According to r2SCAN, monoclinic Fe29Tb4Si5 (C2/m, No. 12) has a shear modulus of 52 GPa and a Young's modulus of 136 GPa.

According to r2SCAN+rVV10, the (001) surface of Cu2Te3 (C2/m) has a surface energy of 0.34 J/m2.

At the r2SCANh level, Zn3BeS4 (R3m) shows a static dielectric constant of 8.2.

According to HSE06+D3, trigonal Al2Mg2S5 (P-3m1, No. 164) (temperature: 300) has a lattice thermal conductivity in its best direction at 300 K by the Boltzmann equation in HSE06 of 16.74 W/(m K), a mean lattice thermal conductivity with one isotope of each element at 300 K by the Boltzmann equation in HSE06 of 12.05 W/(m K), a share of the heat-carrying phonons' scattering that is by four-phonon collisions at 300 K by the Boltzmann equation in HSE06 of 6.3 %, a free path beyond which half of the heat is carried at 300 K by the Boltzmann equation in HSE06 of 32.5 nm, a lattice thermal conductivity along a at 300 K by the Boltzmann equation in HSE06 of 16.74 W/(m K) and a lattice thermal conductivity along b at 300 K by the Boltzmann equation in HSE06 of 16.74 W/(m K).

According to the Bethe-Salpeter equation for an X-ray absorption spectrum (on r2SCAN's bands), breyite (monocalcium silicate) (remark: at one of O's 9 sites) has a cross-section at the first peak of the O K edge by the Bethe-Salpeter equation of 2.10 Mb.

At the r2SCAN level, monoclinic Zn2HgTe3 (Cc, No. 9) shows a lattice thermal conductivity in its best direction at 300 K by the Boltzmann equation in r2SCAN of 1.92 W/(m K).

At the r2SCAN, harmonic level, B1 scandium monosulphide (at: L) shows a lowest optical phonon at Γ (negative if imaginary) by r2SCAN of 315 cm⁻¹, a highest phonon at Γ without the LO shift by r2SCAN of 315 cm⁻¹, a lowest phonon among the waves that double the cell (negative if imaginary) by r2SCAN of 64 cm⁻¹, a most imaginary phonon (negative, or 0 if there is none) by r2SCAN of 0 cm⁻¹, a top of the phonon spectrum by r2SCAN of 332 cm⁻¹ and a mean phonon frequency by r2SCAN of 222 cm⁻¹.

At the r2SCAN+D4 level, tetragonal germanium(IV) sulfide (GeS2) (P4_2/nmc, No. 137) shows a shear modulus of 19 GPa and a Young's modulus of 47 GPa. Experimentally, GeS2 (amorphous) has a shear modulus of 6.06 GPa (glass, listed for glass transition range) and a Young's modulus of 20 GPa.

According to PBEsol, the (10-10) surface of Ni2GaAl2 (P-3m1) (no spin) has a surface energy of 1.85 J/m2.

At the r2SCAN+rVV10 level, the (10-17) rhombohedral Sc2CO surface (R-3m, No. 166) shows a surface energy of 1.81 J/m2.

According to r2SCAN, rhombohedral Ga3Co6Mn6Ge (R3m, No. 160) has a volume of 12.1 Å³/atom.

According to Meep, on r2SCAN+rVV10, Ba2LaPt (P4/nmm) has a wire-grid extinction ratio at 248 nm of 12.9 dB and a wire-grid transmittance at 248 nm of 37 %.

At the HSE06 level, Y5ScN6 (C2/m) shows a magnetic moment of 0.00 μB/atom.

According to r2SCAN, the (10-10) hexagonal CoZr6As2 surface (P-62m, No. 189) (spin-paired calculation) has a work function of 3.78 eV.

According to r2SCAN+U, monoclinic V3Ti5Li4O16 (P2/m, No. 10) has a volume of 10.5 Å³/atom.

At the r2SCAN level, monoclinic Zn3SeS2 (Cc, No. 9) shows a bulk modulus of 74 GPa.